[DFT-PBEsol] SrZn7O8 (No. 156), on the lattice of CaZn7O8: calculated band gap = 0.95 eV
[DFT-HSE06] SnSeO5 (No. 15): calculated lowest direct band-gap energy E_dir = 3.655 eV